DFT results

1. gaseous WCl2Br3⁻, triplet, anion of: tribromodichlorotungsten: ωB97M-V//ωB97X-D3(BJ) (remark: the singlet is spin-contaminated, so the true gap is probably about twice this) singlet energy relative to the triplet (without ZPE) 0.34 eV
2. a shorted capacitor of wurtzite Al0.75Sc0.25N (0001) between Si-ended CoSi2(111) electrodes, 8 cation planes thick, ordered alloy with zigzag chains of the rarer cation, fluorite-type CoSi2 strained to fit the film, abrupt single-domain model: PBEsol on r2SCAN+rVV10 geometries (remark: not checked against measurements; an electrode reconstructed) internal electric field along the film normal (positive along the polarization) 2.4 MV/cm
3. gas-phase reaction Ti(OMe)4(PH3) → Ti(OMe)4 + PH3: ωB97M(2)//PBE0-D3(BJ) (remark: not checked against measurements; a ligand is only loosely held) reaction enthalpy for bond cleavage at 298 K 9.6 kJ/mol
4. amorphous InGaZnO4 of low density (4.75 g/cm³), O atom (bonded to 1 In, 1 Ga and 1 Zn; 3.73 Å from the defect) at interstitial H (charge +1; as a hydroxyl; nearest metals Ga at 2.5 Å, Ga at 2.7 Å, In at 2.8 Å, Ga at 3.3 Å and Ga at 3.9 Å): r²SCAN (remark: such values missed their lab check; a learned potential made the glass; includes a lasting rearrangement of the glass) ¹⁷O NMR quadrupolar coupling parameter C_Q 5.70 MHz, quadrupolar asymmetry parameter η_Q 0.38